the aqueous cleavage of the Si-O bond of Si(OSiH3)2(O⁻)-OSiH3 (a cluster model of SiO2 in an alkali) by H3PO4 (associative attack at 1 molar etchant, with 3 more water molecules included explicitly) was studied in ωB97M-V/SMD//B3LYP-D4 (remark: this method missed its lab check), where its electronic energy of the reactant complex relative to the isolated reactants equals -115.5 kJ/mol, its electronic energy change from the separated reactants to the first transition state (forming the Si-O bond) equals -84.0 kJ/mol, its electronic energy of the adduct intermediate relative to the separated reactants equals -104.3 kJ/mol, its E<sub>elec</sub>(TS2, Si–O breaking and H transfer) − E<sub>elec</sub>(separated reactants) equals -70.1 kJ/mol and its electronic energy of the product complex relative to the isolated reactants equals -114.6 kJ/mol.
Si-H bond cleavage in Si(SiH<sub>3</sub>)<sub>3</sub>-H (Si cluster model) by aqueous F⁻ (associative attack at 1 molar etchant, with 2 more water molecules included explicitly) was studied in ωB97M-V/SMD//B3LYP-D4 (remark: this method missed its lab check), where its electronic energy of the reactant complex relative to the isolated reactants equals -30.2 kJ/mol, its electronic energy change from the separated reactants to the first transition state (forming the Si-F bond) equals -5.9 kJ/mol, its electronic energy of the adduct intermediate relative to the separated reactants equals -14.3 kJ/mol, its electronic energy of the second transition state (Si–H bond breaking with hydrogen transfer) with respect to the isolated reactants equals 63.6 kJ/mol and its electronic energy of the product complex relative to the isolated reactants equals -46.4 kJ/mol.
oxidation of the Ge-H bond of GeH<sub>2</sub>(GeH<sub>3</sub>)-H (Ge cluster model) by H<sub>2</sub>O<sub>2</sub>(aq) with NH<sub>3</sub>(aq) (3 more explicit waters, c(etchant) = 1 mol/L, etchant preassembled, oxidation in one step) was studied in ωB97M-V/SMD//B3LYP-D4 (remark: this method missed its lab check), where its electronic energy of the reactant complex relative to the isolated reactants equals -24.6 kJ/mol and its electronic energy of the product complex relative to the isolated reactants equals -391.9 kJ/mol.
Within ωB97M-V/SMD//B3LYP-D4, the splitting of the Si–Si linkage in SiH(SiH<sub>3</sub>)(OH)-SiH<sub>3</sub> (a molecular model of silicon) by the combined action of HF and H<sub>3</sub>O⁺ in water (associative mechanism, 3 additional explicit waters, preformed etchant complex at 1 mol/L) (remark: this method missed its lab check) is found to have an electronic energy of the reactant complex relative to the isolated reactants of -38.4 kJ/mol, an electronic energy ΔE of transition state 1 (hydrogen transfer and Si–F bond formation) referenced to the free reactants of 12.2 kJ/mol, an electronic energy ΔE of the first intermediate (an adduct) with the separated reactants as zero of -6.4 kJ/mol, a TS2 electronic energy (H transfer, vs. free reactants) of -6.6 kJ/mol, an INT2 (adduct) electronic energy relative to infinitely separated reactants of -47.6 kJ/mol and an electronic energy of the third transition state relative to the separated reactants (Si-Si breaks and 2 H transfers) of 39.8 kJ/mol.